DFT results

crystal  space group  system  functional  remark  density of states at the Fermi level [states/eV per atom]
marcasite FeTe2  Pnnm  (0 1 0) slab, 12.5 Å thick layer  GGA-PBE  doubtful  0.571